Calculations on a (1 1 0)-oriented surface of GePtZr (F-43m) (film 10.8 angstroms in thickness) with HSE06@PBE yield an EA of 3.73 eV.
Calculations on the (11-20) surface of MgZn2S3 (R3m) (3.8 Å film) with DFT-PBEsol yield an EA of 3.19 eV.
With r2SCAN+rVV10, we obtain for a free-standing 2D crystal of BiSbSe<sub>4</sub>Sn (R3m) (2-layer-thick film) (remark: doubtful) an EA of 5.07 eV.
Calculations on a (0001)-oriented surface of ilmenite-type MgO<sub>3</sub>Sn (film 4.7 angstroms in thickness) with DFT-PBEsol yield an EA of 2.47 eV.
With DFT (LDA), we obtain for a (11-20)-oriented surface of Al<sub>2</sub>AsBi (R3m) (film 8.4 angstroms in thickness) an EA of 4.26 eV.
With DFT-PBEsol, we obtain for a (1 0 0)-oriented surface of Ga<sub>2</sub>InSb<sub>3</sub> (Imm2) (film 4.4 angstroms in thickness) an EA of 3.87 eV.
With DFT-PBE, we obtain for a (0 0 1)-oriented surface of bronze-phase O<sub>2</sub>Ti (film 12.7 angstroms in thickness) an EA of 4.40 eV. Experiment gives O2Ti (phase not stated) an electron affinity of 4.1 eV (from conduction band minimum versus vacuum).
With DFT (LDA), we obtain for a sheet of γ-GaSe (R3m) (1 layer) an EA of 4.20 eV. In the lab, GaSe (phase not stated) shows an electron affinity of 3.35 eV.
Calculations on a (11-20)-oriented surface of wurtzite AlSb (film 10.9 angstroms in thickness) with DFT-r2SCAN yield an EA of 3.85 eV. Measurements on AlSb (F-43m) find an electron affinity of 3.64 eV.
Calculations on a (11-20)-oriented surface of CdSSe<sub>2</sub>Zn<sub>2</sub> (P3m1) (film 8.1 angstroms in thickness) with PBEsol+D3 yield an EA of 3.72 eV.
With PBE0@PBE, we obtain for a (0 0 1)-oriented surface of KNaTe (Pnma) (film 4.7 angstroms in thickness) an EA of 0.90 eV.
Calculations on the point defect Hf<sub>Ti</sub> in a sheet of Se<sub>2</sub>Ti (substituted fraction x = 1/12) with RPBE yield an EA of 5.23 eV.
With DFT-r2SCAN, we obtain for a (11-20)-oriented surface of ordered Cd<sub>0.5</sub>Zn<sub>0.5</sub>O (P3m1) (film 6.8 angstroms in thickness) an EA of 4.69 eV.
Calculations on a (11-20)-oriented surface of hexagonal-diamond Ge (slab thickness 4.1 Å, H-passivated) with RPBE yield an EA of 2.39 eV.
With PBE+D3(BJ), we obtain for the (101) surface of Na4SSe (P4/mmm) (7.7 Å film) an EA of 1.75 eV.
Calculations on a (1 0 1)-oriented surface of tetragonal InSe<sub>2</sub>Tl (I4/mcm) (film 10.4 angstroms in thickness) with DFT (LDA) yield an EA of 3.73 eV.